Computed values

a Ge dangling bond (backed by two Si and one Ge) with added OH near the interface of SiO2 on relaxed Si0.5Ge0.5(001) (0.5 Å into the Si0.5Ge0.5 from interface 2) was studied in HSE06 hybrid DFT (remark: one site in one model; a metastable level; a lower structure may be missing; the passivant doesn't stay bonded at the defect; the defect moves or rebonds away from this site; its rebonding leaves an atom further out short of a bond; its depth differs with its charge; this method missed its lab check), where its trap energy ET − EV for the -1/-2 transition, with respect to the Si0.5Ge0.5 valence band equals 0.85 eV.